First-principles data

Task: estimate the ωB97M-V/C-PCM//B3LYP-D4 result for aqueous-phase acidic hydrolysis of the silicon–nitrogen bond by H3O⁺ in silicon nitride modeled as the Si(NH2)2(OH)-NHSiH3 cluster (associative path, 1 extra explicit water, 1 M etchant) (remark: this method missed its lab check; with so few waters the separated reactants lie too high, so the etchant seems too reactive).
Answer: relative Gibbs energy of the pre-reactive complex (25 °C, separated reactants as zero) -54.3 kJ/mol, free energy of the Si–O bond-forming transition state TS1 relative to the isolated reactants at 25 °C -40.9 kJ/mol, ΔG(INT1, adduct) at 25 °C relative to separated reactants -42.7 kJ/mol, free energy of the second transition state (2 hydrogen transfers) with respect to the isolated reactants at 25 °C -14.9 kJ/mol, G_rel of intermediate 2 (adduct, 25 °C, reference: reactants at infinite separation) -107.6 kJ/mol and Gibbs free energy of TS3 (2 H transfers) relative to the separated reactants at 25 °C -4.8 kJ/mol

Q: What does PBE0-D3(BJ)/SMD//B3LYP-D4 give for the reaction of OH⁻(aq) with the low-k SiOCH model cluster Si(OH)3-CH3 that cleaves the Si–C bond (associative pathway, 4 additional explicit waters, etchant concentration 1 mol/L) (remark: this method missed its lab check)?
A: The relative Gibbs energy of the pre-reactive complex (25 °C, separated reactants as zero) is -10.0 kJ/mol, the free energy of the Si–O bond-forming transition state TS1 relative to the isolated reactants at 25 °C is 55.4 kJ/mol, the relative Gibbs energy of the intermediate adduct (25 °C, separated reactants taken as zero) is 39.5 kJ/mol, the ΔG(isolated reactants → transition state 2) for Si–C cleavage accompanied by H transfer at 25 °C is 127.8 kJ/mol and the product-complex free energy at 25 °C, referenced to the free reactants is -95.6 kJ/mol.

Task: estimate the ωB97M-V/C-PCM//B3LYP-D4 result for H3PO4-mediated Si–O bond scission in the SiO2 model cluster Si(OH)3-OSi(OH)2F in water (associative pathway, 3 additional explicit waters, etchant concentration 1 mol/L) (remark: this method missed its lab check).
Answer: relative Gibbs energy of the pre-reactive complex (25 °C, separated reactants as zero) 3.5 kJ/mol, ΔG_TS1 vs. isolated reactants (Si–O bond making plus 2 H transfers, T = 25 °C) 69.9 kJ/mol, ΔG(INT1, adduct) at 25 °C relative to separated reactants 28.4 kJ/mol, G_rel of intermediate 2 (adduct, 25 °C, reference: reactants at infinite separation) 52.2 kJ/mol, free energy of the third transition state (Si-O bond breaking with hydrogen transfer) with respect to the isolated reactants at 25 °C 74.5 kJ/mol and product-complex free energy at 25 °C, referenced to the free reactants 16.0 kJ/mol

Task: estimate the ωB97M-V/SMD//B3LYP-D4 result for HBr-mediated Ga–Sb bond scission in the GaSb model cluster Ga(OH)2(H2O)-SbH2 in water (3 additional explicit water molecules, 1 M preassociated etchant, incoming ligand binds to the metal first) (remark: this method missed its lab check; includes the metal's uptake of water; the metal may hold too few waters).
Answer: relative Gibbs energy of the pre-reactive complex (25 °C, separated reactants as zero) -33.4 kJ/mol, free energy of the Ga–Br bond-forming transition state TS1 relative to the isolated reactants at 25 °C -15.3 kJ/mol, G(first intermediate) − G(separated reactants) at 25 °C (intermediate with the bond intact and a new non-water group on the metal) -47.9 kJ/mol, ΔG(separated reactants → TS2) at 25 °C (H transfer) 59.2 kJ/mol, ΔG of the second intermediate vs. separated reactants (bond intact, new ligand other than H2O on the metal, 25 °C) 19.4 kJ/mol and ΔG(separated reactants → Ga-Sb cleavage TS3) at 25 °C 27.3 kJ/mol

Q: What does LC-ωPBE-D3(BJ)/SMD//B3LYP-D4 give for the NH3-facilitated splitting of the Si–N linkage of Si(NH2)2(OH)-N(SiH3)2 (a molecular model of silicon nitride) by water in aqueous media (associative pathway, 3 additional explicit waters, etchant concentration 1 mol/L) (remark: this method missed its lab check)?
A: The relative Gibbs energy of the pre-reactive complex (25 °C, separated reactants as zero) is 19.1 kJ/mol, the ΔG_TS1 vs. isolated reactants (Si–O bond making plus 2 H transfers, T = 25 °C) is 53.3 kJ/mol, the relative Gibbs energy of the intermediate adduct (25 °C, separated reactants taken as zero) is 8.3 kJ/mol, the G(TS2) − G(separated reactants) for the Si–N bond-breaking step at 25 °C is 77.3 kJ/mol and the product-complex free energy at 25 °C, referenced to the free reactants is -17.3 kJ/mol.

Q: What does ωB97M-V/SMD//B3LYP-D4 give for the cleavage of the Sn–O bond in the tin-oxo resist model cluster Sn(CH3)(OH)2-OSn(OH)2CH3 by aqueous HCl (3 additional explicit water molecules, 1 M preassociated etchant, incoming ligand binds to the metal first) (remark: this method missed its lab check; includes the metal's uptake of water; the metal may hold too few waters; forms with a further bridge, which can be much lower, were left out)?
A: The relative Gibbs energy of the pre-reactive complex (25 °C, separated reactants as zero) is -49.4 kJ/mol and the free energy of the Sn–Cl bond-forming transition state TS1 relative to the isolated reactants at 25 °C is -36.0 kJ/mol.

Task: estimate the LC-ωPBE-D3(BJ)/SMD//B3LYP-D4 result for HF attack on the Si-O bond of the SiF3-OAl(OH)3⁻ cluster, a model of Al silicate, in water (associative pathway, 3 additional explicit waters, etchant concentration 1 mol/L) (remark: this method missed its lab check; includes the metal's uptake of water; the metal may hold too few waters; forms with a further bridge, which can be much lower, were left out).
Answer: relative Gibbs energy of the pre-reactive complex (25 °C, separated reactants as zero) 1.8 kJ/mol, free energy of the Si–F bond-forming transition state TS1 relative to the isolated reactants at 25 °C 23.4 kJ/mol, ΔG(INT1, adduct) at 25 °C relative to separated reactants -8.8 kJ/mol, free energy of the second transition state (2 hydrogen transfers) with respect to the isolated reactants at 25 °C 5.1 kJ/mol, G_rel of intermediate 2 (adduct, 25 °C, reference: reactants at infinite separation) -0.7 kJ/mol and Gibbs free energy of TS3 (Si-O bond formation) relative to the separated reactants at 25 °C 12.7 kJ/mol

Q: What does r2SCAN-D4/SMD//B3LYP-D4 give for the aqueous cleavage of the Si-O bond of Si(OH)3-OB(OH)3⁻ (a cluster model of borosilicate glass) by water (helped by NH3) (3 further explicit waters, etchant at 1 mol/L, associative path) (remark: this method missed its lab check)?
A: The relative Gibbs energy of the pre-reactive complex (25 °C, separated reactants as zero) is 13.2 kJ/mol, the activation free energy ΔG‡ from the isolated reactants to TS1 at 25 °C (H transfer with formation of the Si-O bond) is 49.0 kJ/mol, the ΔG(INT1, adduct) at 25 °C relative to separated reactants is 50.3 kJ/mol, the G_rel of intermediate 2 (adduct, 25 °C, reference: reactants at infinite separation) is 38.5 kJ/mol, the ΔG(separated reactants → Si-O cleavage TS3) at 25 °C is 45.4 kJ/mol and the product-complex free energy at 25 °C, referenced to the free reactants is 4.4 kJ/mol.

Q: What does PBE0-D3(BJ)/SMD//B3LYP-D4 give for the aqueous-phase reaction of HF and H3O⁺ with the Si cluster model Si(SiH3)3-SiH3 that breaks the Si–Si bond (3 additional explicit water molecules, 1 M preassociated etchant, direct pathway without adduct formation) (remark: this method missed its lab check)?
A: The relative Gibbs energy of the pre-reactive complex (25 °C, separated reactants as zero) is 30.9 kJ/mol, the activation free energy with respect to the isolated reactants at 25 °C (Si–Si scission with Si–F formation and 3 H transfers) is 178.2 kJ/mol and the product-complex free energy at 25 °C, referenced to the free reactants is -3.3 kJ/mol.

Task: estimate the r2SCAN-D4/SMD//B3LYP-D4 result for the SiH(GeH3)2-GeH3 + HF2⁻ + NH4⁺ reaction (aqueous, Si-Ge cleavage, SiGe cluster model) (3 additional explicit water molecules, 1 M preassociated etchant, associative pathway) (remark: this method missed its lab check).
Answer: relative Gibbs energy of the pre-reactive complex (25 °C, separated reactants as zero) 25.1 kJ/mol, ΔG_TS1 vs. isolated reactants (Si–F bond making plus 2 H transfers, T = 25 °C) 72.4 kJ/mol, ΔG(INT1, adduct) at 25 °C relative to separated reactants 64.6 kJ/mol, ΔG(separated reactants → Int2) at 25 °C, with the bond cleaved and a new substituent on the central atom 98.2 kJ/mol, ΔG(separated reactants → H-transfer TS3) at 25 °C 91.5 kJ/mol and product-complex free energy at 25 °C, referenced to the free reactants -19.3 kJ/mol

Q: What does LC-ωPBE-D3(BJ)/SMD//B3LYP-D4 give for the aqueous cleavage of the Si-O bond of Si(OH)3-OB(OH)2 (a cluster model of borosilicate glass) by H3PO4 with H3O⁺ (3 further explicit waters, etchant at 1 mol/L, its parts already together, associative path) (remark: this method missed its lab check)?
A: The relative Gibbs energy of the pre-reactive complex (25 °C, separated reactants as zero) is 30.9 kJ/mol, the free energy of the Si–O bond-forming transition state TS1 relative to the isolated reactants at 25 °C is 62.9 kJ/mol, the ΔG(INT1, adduct) at 25 °C relative to separated reactants is 46.4 kJ/mol, the ΔG(separated reactants → TS2) at 25 °C (H transfer) is 65.5 kJ/mol, the G_rel of intermediate 2 (adduct, 25 °C, reference: reactants at infinite separation) is 60.2 kJ/mol and the ΔG(separated reactants → Si-O cleavage TS3) at 25 °C is 65.3 kJ/mol.

Q: What does LC-ωPBE-D3(BJ)/SMD//B3LYP-D4 give for the wet chemical oxidation of the Si-Ge bond in SiGe (cluster model Si(OH)F2-GeH3) by HO2⁻ in water (reactants plus 3 explicit H2O, etchant conc. 1 M, multistep oxidative route) (remark: this method missed its lab check)?
A: The relative Gibbs energy of the pre-reactive complex (25 °C, separated reactants as zero) is -32.9 kJ/mol, the relative Gibbs energy of the intermediate adduct (25 °C, separated reactants taken as zero) is -33.3 kJ/mol, the relative Gibbs energy of TS2 at 25 °C (forming Ge–O, breaking Si–Ge and O–O, transferring H, separated reactants = 0) is 10.0 kJ/mol and the product-complex free energy at 25 °C, referenced to the free reactants is -502.0 kJ/mol.

Task: estimate the ωB97M-V/SMD//B3LYP-D4 result for the aqueous cleavage of the Zr-O bond of Zr(OH)3-OZr(OH)3 (a cluster model of ZrO2) by HF2⁻ (no further explicit waters, etchant at 1 mol/L, a path on which the metal first binds the new group) (remark: this method missed its lab check; includes the metal's uptake of water; the metal may hold too few waters; with so few waters the separated reactants lie too high, so the etchant seems too reactive; forms with a further bridge, which can be much lower, were left out).
Answer: relative Gibbs energy of the pre-reactive complex (25 °C, separated reactants as zero) 1.7 kJ/mol, activation free energy ΔG‡ from the isolated reactants to TS1 at 25 °C (H transfer with formation of the Zr-F bond) 4.7 kJ/mol, G(first intermediate) − G(separated reactants) at 25 °C (intermediate with the bond intact and a new non-water group on the metal) -50.7 kJ/mol, free energy of the second transition state (formation of the Zr–F bond) relative to the isolated reactants at 25 °C -35.3 kJ/mol, ΔG of the second intermediate vs. separated reactants (bond intact, new ligand other than H2O on the metal, 25 °C) -111.2 kJ/mol and ΔG(separated reactants → H-transfer TS3) at 25 °C -42.9 kJ/mol

Q: What does PBE0-D3(BJ)/SMD//B3LYP-D4 give for aqueous H2O2 with NH3 oxidizing the Ge-Ge bond of the germanium model cluster Ge(GeH3)2(OH)-GeH3 (multi-step oxidation pathway, 3 extra explicit waters, 1 mol L⁻¹ pre-associated etchant) (remark: this method missed its lab check)?
A: The relative Gibbs energy of the pre-reactive complex (25 °C, separated reactants as zero) is 13.4 kJ/mol, the relative Gibbs energy of the intermediate adduct (25 °C, separated reactants taken as zero) is 41.1 kJ/mol, the free energy of the second transition state (Ge–O bond forming, Ge–Ge and O–O bonds breaking, hydrogen transfer) with respect to the isolated reactants at 25 °C is 95.0 kJ/mol and the product-complex free energy at 25 °C, referenced to the free reactants is -330.4 kJ/mol.

Q: What does r2SCAN-D4/SMD//B3LYP-D4 give for the aqueous cleavage of the Ge-Ge bond of GeH-Ge at a corner of a ten-atom cage cut from germanium and capped with H, as on a (111) face (a cluster model of germanium) by F⁻ (3 additional explicit water molecules, 1 M etchant, direct pathway without adduct formation) (remark: this method missed its lab check)?
A: The relative Gibbs energy of the pre-reactive complex (25 °C, separated reactants as zero) is 29.1 kJ/mol, the Gibbs free energy change from the separated reactants to the bond-cleaved intermediate bearing a new group on the central atom at 25 °C is 126.8 kJ/mol, the relative Gibbs energy of TS2 (Ge-O formation and H transfer, 25 °C, separated reactants = 0) is 148.1 kJ/mol and the product-complex free energy at 25 °C, referenced to the free reactants is 86.8 kJ/mol.

Q: What does LC-ωPBE-D3(BJ)/SMD//B3LYP-D4 give for the aqueous Si-N bond scission in Si(SiH3)2(NH2)-NHSiH3, a silicon-rich nitride cluster, by the HF2⁻ anion (associative pathway, 3 additional explicit waters, etchant concentration 1 mol/L) (remark: this method missed its lab check)?
A: The relative Gibbs energy of the pre-reactive complex (25 °C, separated reactants as zero) is 24.2 kJ/mol, the ΔG(INT1, adduct) at 25 °C relative to separated reactants is -18.7 kJ/mol, the free energy of the second transition state (formation of the Si–F bond) relative to the isolated reactants at 25 °C is 36.1 kJ/mol, the G_rel of intermediate 2 (adduct, 25 °C, reference: reactants at infinite separation) is 9.4 kJ/mol, the G(INT3, adduct) − G(separated reactants) at 25 °C is 17.0 kJ/mol and the fourth transition-state free energy with respect to infinitely separated reactants (hydrogen transfer, 25 °C) is 33.6 kJ/mol.